Simulation summary

Compound  Case  Functional  Remark  Common logarithm of the forward reaction rate coefficient (per second, from the adsorbed state) at 250 °C
bare ruthenium(0001)  reaction SiMe2Cl2 → SiC2H6* + Cl* + Cl* (SiMe2Cl2 = dichlorodimethylsilane), surface cell area 1.01 nm², p = 10 Pa  transition-state theory on optB88-vdW//r2SCAN+rVV10  r2SCAN+rVV10 missed its lab check on sticking probabilities; with estimated vibrations  7.4